First-principles data

formula  space group  system  theory  remark  result
the aqueous conversion of [Cd(CH2N5)(OH)(H2O)4] (distorted octahedral, singlet, ligand bound by 1 ring N) to [Cd(CH2N5)(OH)(H2O)2] (tetrahedral, singlet, ligand bound by 1 ring N)  -  balanced by liquid water; ligand, in any protonation state: 5-aminotetrazolate  ωB97M-V/SMD//B3LYP-D4 with no outer waters  not checked against measurements  standard Gibbs energy change (ΔG°, 25 °C) 1.8 kJ/mol
Ti3/Pt(111)  -  most favorable adsorption geometry found, cluster unreacted with the surface  DFT-PBEsol  the same calculation in r2SCAN+rVV10 missed its lab check; rests on an intact structure that is metastable against reacting with the surface  cluster binding energy per atom vs. separated adatoms on the surface (positive = bound) -0.63 eV; formation energy per metal atom (reference: bulk metal) -0.91 eV; energy released per atom on forming the adsorbed cluster from free gas-phase atoms (positive if exothermic) 6.73 eV
indium gallium oxide (amorphous, 1 In per 2 Ga)  -  O atom (of those within 4 Å) whose 1s level changes most at an O vacancy (charge +2)  HSE06 ΔSCF on r2SCAN geometries  not checked against measurements; a learned potential made the glass; some sites include a lasting rearrangement of the glass  1-standard-deviation spread of the O 1s XPS chemical shift over 37 sites 0.43 eV
stepped Si(001)-(2×1) with rebonded SB steps, H-terminated except at the reaction site  -  reaction SiH2CH3* + H* → SiH2* + CH4(g) (elimination from an adsorbed fragment; the group's CH3 leaves with the other site's H) at two neighbouring rebonded atoms at a step's foot (Si-SiH2CH3 and Si-H), A = 4.73 nm² per surface cell  RPBE//r2SCAN+rVV10  not checked against measurements  Ea (relative to the path's starting point) 2.90 eV
amorphous InGaZnO4  -  Zn atom (bonded to 5 O; 3.57 Å from the defect) at an O vacancy holding one H (charge -1; as H on metal; the missing O was bonded to 3 In and 1 Zn; nearest metals In at 2.1 Å, In at 2.1 Å, In at 2.4 Å, Zn at 2.4 Å and Zn at 3.0 Å)  LAK on r2SCAN geometries  such values missed their lab check; a learned potential made the glass; it may ionize in a larger cell; metals trap two of the electrons, and in HSE06 such forms are almost never as stable as charge +1  zinc-67 quadrupolar coupling C_Q 28.5 MHz
wurtzite-phase Al0.67Sc0.33N(0001) layer between two platinum (111) contacts held at the same potential  -  8 cation planes thick, ordered alloy with zigzag chains of the rarer cation, fcc Pt strained to fit the film, abrupt single-domain model, polarized from bottom to top, with one N vacancy in the layer of cation plane 2 from the bottom, one per 55 Å², neutral cell, planes counted from the interface that the polarization points away from  r2SCAN+rVV10  not checked against measurements  LDOS at EF (cation plane 1) 0.019 per eV per cation; LDOS at EF (cation plane 2) 0.0099 per eV per cation; LDOS at EF (cation plane 3) 0.00093 per eV per cation; LDOS at EF (cation plane 4) 0.00019 per eV per cation; LDOS at EF (cation plane 5) 0.00034 per eV per cation; LDOS at EF (cation plane 6) 0.00072 per eV per cation
NH3* dissociation to NH2* + H* on C6H6/Mo(321) with 1.2 C6H6 species/nm²  -  in-plane cell area 1.67 nm²  harmonic transition-state theory on r2SCAN+rVV10//rev-vdW-DF2  the same calculation in rev-vdW-DF2 missed its lab check on clean surfaces' barriers; any barrier to entering the layer is left out  log10 of the reactive sticking coefficient at 300 °C, neglecting site blocking by the layer 0.0
indium zinc oxide (amorphous, 1 In per 2 Zn)  -  O atom (bonded to 2 In and 2 Zn; 2.83 Å from the defect) (the lower in shift of 2 such) at an O vacancy holding one H (charge -1; as H on metal; the missing O was bonded to 1 In and 3 Zn; nearest metals Zn at 1.9 Å, Zn at 2.1 Å, In at 2.3 Å, Zn at 2.4 Å and Zn at 2.8 Å)  DFT-r2SCAN  not checked against measurements; a learned potential made the glass; it may ionize in a larger cell; metals trap two of the electrons, and in HSE06 such forms are almost never as stable as charge +1; without the cell's charged background, about 0.2 eV higher per unit of positive charge; with the core hole its sign may differ  initial-state ΔBE(O 1s) vs. the O mean in the defect-free film 0.34 eV; initial-state O 1s core-level shift (CLS) from the same atom's binding energy in the pristine structure 0.18 eV
NTi  Fm-3m  freestanding 1.06 nm (100) film, slab of 5 atomic layers, ordered Cl adlayer (5.6 atoms/nm²) on the top surface, 300 K, transport along [011]  RPBE on rescaled r2SCAN geometries  not checked against measurements  conductance per unit width in the ballistic limit (Fermi energy shifted by -0.2 eV) 12.8 G₀/nm; conductance per unit width in the ballistic limit (Fermi energy shifted by -0.1 eV) 13.6 G₀/nm; conductance per unit width in the ballistic limit (Fermi energy shifted by +0.1 eV) 16.0 G₀/nm; conductance per unit width in the ballistic limit (Fermi energy shifted by +0.2 eV) 16.6 G₀/nm
amorphous In-Ga-Zn oxide (In:Ga:Zn = 1:2:1)  -  Zn atom (bonded to 5 O; 3.79 Å from the defect) at an O vacancy holding one H (charge -1; as H on metal; the missing O was bonded to 1 In and 2 Ga; nearest metals Ga at 1.9 Å, In at 2.0 Å, Ga at 2.5 Å, Zn at 2.7 Å and In at 3.1 Å)  DFT-r2SCAN  such values missed their lab check; a learned potential made the glass; metals trap two of the electrons, and in HSE06 such forms are almost never as stable as charge +1; includes a lasting rearrangement of the glass  zinc-67 quadrupolar coupling C_Q -11.9 MHz; EFG tensor asymmetry 0.80
alpha-Al2O3  R-3c  Ta on Al's site, charge +1, spin 1/2, about C1 symmetry, nucleus: O with 3 Al at 1.86 to 2.04 Å and 1 Ta at 2.09 Å, 2.09 Å from the atom with the most spin  DD-PBE0 on HSE06 geometries  -  a_iso(¹⁷O) -4.50 MHz; anisotropic part b of the ¹⁷O hyperfine interaction (A∥ = a_iso + 2b) -4.88 MHz; ¹⁷O NQCC 2.78 MHz; atomic spin population (Voronoi partitioning) 0.044 electrons
a-Y2O3  -  reaction Y-O + NH3 → Y-NH2 + H-O of one molecule with one Y-O bond, for one 2.44 Å bond chosen as representative, with 6 O around the Y under attack and 4 Y around the leaving O, at 100°, 106° and 142° to the bond  transition-state theory on r2SCAN+rVV10  not checked against measurements; a learned potential made the glass; other bonds change too; includes the molecule's move from another atom, where it may react more easily; the attacked bond doesn't fully break; no tunnelling or back reaction  common logarithm of the preexponential factor A in s⁻¹ (T = 25 °C, zero-point contribution included) 14.7; common logarithm of the preexponential factor A in s⁻¹ (T = 400 °C, zero-point contribution included) 13.9; common logarithm of the preexponential factor A in s⁻¹ (T = 900 °C, zero-point contribution included) 13.7